Computed values

K2MgO2 (Ibam) / r2SCAN / calculated band gap: 3.40 eV
AgTaO$_{3}$ (C2/m) / r2SCAN / net magnetic moment: 0.00 μB per atom
TaPd$_{3}$H (I4mm) / r2SCAN (remark: the magnetic order is undecided) / largest atomic moment: 0.18 μB / magnetisation: 0.08 T / size of the spin polarisation at Fermi level: 40 % / lead of parallel spins over the best other order: 2.8 meV per magnetic atom
KV$_{2}$O$_{5}$ (Pmmn) / PBEsol / shear modulus: 30 GPa / Young's modulus: 73 GPa
InAlO$_{3}$ (Pna2$_{1}$) / HSE06 / net magnetic moment: 0.00 μB per atom
Ni$_{2}$Ga$_{3}$ (P$\bar{3}$m1) / r2SCAN / density: 7.96 g/cm³ / energy above competing phases: 62 meV/atom / cohesive energy: 3.93 eV/atom / states at Fermi level: 0.40 per eV per atom
Co$_{7}$Ge$_{4}$ (P6$_{3}$/mmc) / r2SCAN / largest atomic moment: 2.00 μB / magnetisation: 0.56 T / size of the spin polarisation at Fermi level: 3 % / lead of parallel spins over the best other order: 13 meV per magnetic atom
Gd$_{2}$NH$_{3}$ (I$\bar{4}$2d) / r2SCAN / bulk modulus: 81 GPa
Nb$_{4}$WSb$_{4}$O$_{19}$(015) slab (Cc) / r2SCAN / surface energy: 0.75 J/m²
TaNb38O40 (P4) / r2SCAN / volume: 12.4 Å³ per atom
Mg2ScTaO6 (R3) / r2SCAN / density: 5.62 g/cm³ / energy above competing phases: 14 meV/atom / cohesive energy: 6.51 eV/atom
Mn9Ge (P4/m) / r2SCAN / volume: 14.3 Å³ per atom
ZrSiO$_{4}$ (I4$_{1}$/amd), P$_\text{Si}$ center / the study of a defect (r²SCAN, against HSE06's band edges, with one trapped carrier's self-interaction removed) / defect's formation energy in mid-gap, under the growth that favours it: -0.80 eV
Mg$_{2}$Pd$_{9}$Be$_{7}$ (Cmmm) / r2SCAN / volume: 12.2 Å³ per atom
TlCu$_{2}$Se$_{2}$ (I4/mmm) / r2SCAN / density: 7.63 g/cm³ / energy above competing phases: -42 meV/atom / cohesive energy: 3.31 eV/atom / states at Fermi level: 0.43 per eV per atom
antiperovskite Ca3BiN (Pm-3m), (210) surface / r2SCAN / surface energy: 1.05 J/m²
Cs$_{3}$Ba$_{7}$N (P4/mbm) / HSE06 / calculated band gap: 0.00 eV
Cd$_{3}$ZnP$_{8}$ (P2$_{1}$) / r2SCAN / density: 4.02 g/cm³ / energy above competing phases: 11 meV/atom / cohesive energy: 2.87 eV/atom
Sc$_{2}$S$_{3}$ (Fddd) / r2SCAN / density: 2.89 g/cm³ / energy above competing phases: -126 meV/atom / cohesive energy: 5.58 eV/atom [measured: density = 2.91 g/cm³, cohesive energy = 5.71 eV per atom (heats of formation)]
LuBi(BO$_{3}$)$_{2}$ (R$\bar{3}$), neutral V$_\text{O}$ center / r2SCAN / change of the net moment by a vacancy: 0.00 μB
MgPtO$_{2}$(OH)$_{2}$ (C2/m) / r2SCAN / density: 6.23 g/cm³ / energy above competing phases: -45 meV/atom / cohesive energy: 4.38 eV/atom
Ni$_{6}$Cu$_{3}$Ga$_{2}$Si (P$\bar{3}$m1) / r2SCAN / density: 8.82 g/cm³ / energy above competing phases: 34 meV/atom / cohesive energy: 4.43 eV/atom / states at Fermi level: 0.33 per eV per atom
BaCu2Te2 (I4/mmm) / r²SCAN+rVV10 / calculated band gap: 0.34 eV
ScGe (P-62m) / r2SCAN / density: 4.63 g/cm³ / energy above competing phases: 69 meV/atom / cohesive energy: 4.78 eV/atom / states at Fermi level: 0.30 per eV per atom
MgZn$_{2}$BeO$_{4}$ (I$\bar{4}$2m) / evGW0 / calculated band gap: 5.18 eV
ZrCo2Al5 (I4/mmm) / r2SCAN (remark: the magnetic order is undecided) / largest atomic moment: 0.28 μB / magnetisation: 0.05 T / size of the spin polarisation at Fermi level: 18 % / lead of parallel spins over the best other order: 3 meV per magnetic atom
antiperovskite La$_{3}$InN / PBEsol / bulk modulus: 72 GPa
GdAgMg8Hg22Te32 (Cm) / r²SCAN+rVV10 / formation energy: -0.40 eV per atom
ZrCo2Be2 (C2/m) / r2SCAN / volume: 12.0 Å³ per atom
Mo$_{3}$OS$_{5}$ (Cmc2$_{1}$) / r2SCAN / volume: 18.2 Å³ per atom
BaGa2Te4 (P4/nbm) / r²SCAN+rVV10 / formation energy: -0.93 eV per atom
NaCoAl4 (Pmma), (001) surface, no spin / r2SCAN / work function: 2.83 eV